Calculated properties

Formula & Space group & Theory & Mixing enthalpy with respect to I-42m Cu2CdSiTe4 and I-42m Ag2CdSiTe4 [meV atom⁻¹] \\
\hline
CdAgCuSiTe4 & C2, no. 5 & DFT (PBEsol) & -0.394 \\